lead gold fluoride (PbAuF5) [P-1, No. 2]; PBEsol; calculated band-gap energy 0.75 eV
CaNi2Ga [P63/mmc]; HSE06; calculated band-gap energy 0.00 eV
Fe-Pt-Pd-Ni compound FePtPdNi [Pmm2, No. 25], -1.2% biaxial strain in the (100) plane; PBEsol; calculated band-gap energy 0.00 eV
barium calcium zirconium oxide (BaCaZr2O6) [P4/mmm, No. 123]; evGW0@r2SCAN; calculated band-gap energy 5.23 eV
sodium indium iodide (NaIn4I5) [R-3m, No. 166], +2.4% biaxial strain in the (0001) plane; PBE0; calculated band-gap energy 2.73 eV
BaCaAl4Se4Te4 [C222, No. 21]; EV93; calculated band-gap energy 2.30 eV
Sn5S2SeTe2 [R-3m, No. 166]; HSE06; calculated band-gap energy 0.00 eV
C4Cl4S3 [P-1, No. 2], -1.5% biaxial strain in the (001) plane; HSE06+D3; calculated band-gap energy 3.21 eV
delta-vanadyl phosphate, -1% uniaxial strain along [001]; DD-r2SCANH; calculated band-gap energy 4.60 eV
C4H12Br6O4Ta2 [P-1, No. 2]; PBEsol; calculated band-gap energy 2.55 eV
ε-bismuth oxide [Pccn, No. 56], -1% uniaxial strain along [100]; HSE06; calculated band-gap energy 3.31 eV; vs experiment: Bi2O3 (phase not stated): band gap 2.8 eV (n-type electrode)
platinum nickel silicide (PtNi3Si2) [P-6m2, No. 187], at 1.5 GPa; HSE12; calculated band-gap energy 0.00 eV
C12H36Cl12O6S6Tc3 [P-1, No. 2], at 3 GPa; r2SCAN+rVV10; calculated band-gap energy 1.76 eV
AgC2N3 [Pnma], +2.4% biaxial strain in the (100) plane; r²SCAN; calculated band-gap energy 3.92 eV
Ti2CrIr2CuGa2 [P-4m2, No. 115], +1.5% uniaxial strain along [100], other dimensions held; PBEsol+DMFT; calculated band-gap energy 0.00 eV
Fe-Rh-Pd compound Fe2Rh2Pd3 [R3m, No. 160]; HSE06; calculated band-gap energy 0.00 eV
Lu-Cu-In compound Lu4CuIn3 [P4/mmm, No. 123], +2.4% biaxial strain in the (001) plane, other dimensions held; r²SCAN; calculated band-gap energy 0.00 eV
tungsten molybdenum oxide (W3MoO12) [Pmm2, No. 25], -0.5% biaxial strain in the (010) plane; PBEsol; calculated band-gap energy 0.32 eV
W-Ta-Mo compound W4Ta3Mo9 [Pm-3m, No. 221], +0.8% biaxial strain in the (110) plane; PBEsol; calculated band-gap energy 0.00 eV
TiNbMoCu [Pmmm]; r²SCAN; calculated band-gap energy 0.00 eV
thorium monosulfide (ThS) [Fm-3m, No. 225]; HSE06; calculated band-gap energy 0.00 eV; vs experiment: band gap 0 eV (a metal, no gap)
RbCeS2 [R-3m], +6.75% shear strain between [11-20] and [0001]; r2SCAN+SOC; calculated band-gap energy 0.51 eV
cesium palladium telluride (Cs2PdTe2) [Immm, No. 71]; CAM-B3LYP; calculated band-gap energy 3.92 eV
Y-Co-Zn compound YCoZn4 [F-43m, No. 216]; r²SCAN; calculated band-gap energy 0.27 eV
MnRu2As [P4/mmm], spins up-up-down; HSE06; calculated band-gap energy 0.00 eV
Ti2MoSe2Te4 [P3m1, No. 156], on the lattice of W2MoSe2Te4; HSE06; calculated band-gap energy 0.00 eV
Co-Cu-In compound Co2CuIn2 [I4/mmm, No. 139], -1.2% uniaxial strain along [100]; PBEsol; calculated band-gap energy 0.00 eV
Mg5OSe4 [Immm]; HSE06; calculated band-gap energy 2.25 eV
cadmium beryllium sulfide (Cd3Be2S5) [Imm2, No. 44], on the lattice of Cd3Be2Se5; DD-r2SCANH; calculated band-gap energy 2.84 eV
Mo-Au compound MoAu2 [Immm, No. 71], on the lattice of MoPd2; PBEsol; calculated band-gap energy 0.00 eV
Y-Pt-Pd-Sn compound Y2Pt3PdSn2 [P3m1, No. 156], on the lattice of Y2Pt3PdGa2; r2SCAN+SOC; calculated band-gap energy 0.00 eV
iron silver oxide (FeAgO4) [I-4, No. 82], +1.6% biaxial strain in the (100) plane, other dimensions held; HSE06 (remark: doubtful); calculated band-gap energy 0.64 eV